Sb_2 cluster adsorbed on Co(0001) (lowest flat-lying form) was studied in RPBE, where its minimum intra-cluster Sb-Sb bond length equals 3.15 Å, its distance to the nearest surface Co atom equals 2.56 Å, its sum of the Bader charges of the cluster atoms equals 0.15 e, its net spin magnetization of the cluster by Hirshfeld partitioning equals 0.2 μ_B and its adhesion energy relative to the free cluster frozen in its supported geometry (positive = bound) equals 5.13 eV. 4-atom Sb nanocluster on bare Si-Co-Si-terminated CoSi2(111) (lowest flat-lying form) was studied in r²SCAN+rVV10, where its minimum intra-cluster Sb-Sb bond length equals 2.99 Å, its distance to the nearest surface Co atom equals 2.58 Å, its sum of the Bader charges of the cluster atoms equals 0.38 e, its net spin magnetization of the cluster by Hirshfeld partitioning equals 0.0 μ_B and its adhesion energy relative to the free cluster frozen in its supported geometry (positive = bound) equals 10.55 eV.